[r²SCAN] charge-compensated Al-doped tetragonal HfO₂ (P42/nmc) with Al on 6.25% of cation sites and vacancies on 1.56% of O sites, clamped to the polar phase's (001) plane at -1% biaxial strain, in its own lowest orientation, one quasi-random Hf30Al2O63 cell (remark: not checked against measurements; the tetragonal cell is distorted, and is tetragonal only on average): shortest lattice parameter of the pseudocubic cell = 4.960 Å, intermediate axis length of the pseudocubic unit cell = 5.093 Å, largest pseudocubic lattice parameter = 5.191 Å